First-principles data

According to r2SCAN with HSE06 band edges, calcite-type indium orthoborate has an n-type pinning energy below the conduction band minimum of -0.68 eV.
According to r2SCAN+rVV10 with HSE06 band edges, N on Se's site in CuInGeSe4 (space group I-4) (in the growth that favours it most) has a formation energy in the 0 charge state with the Fermi level at the valence band maximum of 3.07 eV and a formation energy in the -1 charge state with the Fermi level at the valence band maximum of 3.76 eV.
According to hybrid DFT (HSE06), a B-for-Si substitution neighboring a C-for-N substitution in sinoite (disilicon dinitride oxide) (remark: B_Si–C_N(+2) has rearranged away from the named sites; the host may rearrange around B_Si–C_N(+2); B_Si–C_N can rearrange into a lower defect) has a binding energy Eb for EF at the VBM (energy released on pairing) of 2.38 eV.
According to r2SCAN+rVV10 with HSE06 band edges, Mg on Al's site in CuAlBr4 (space group P-42c) (in equilibrium with the phases into which the crystal would decompose) (remark: further charges may be stable) has a formation energy in the 0 charge state with the Fermi level at the valence band maximum of 1.27 eV and a formation energy in the -1 charge state with the Fermi level at the valence band maximum of 2.37 eV.